Q: What does r2SCAN give for Li2CuP [P63/mmc]?
A: The net magnetic moment is 0.0 μB per atom.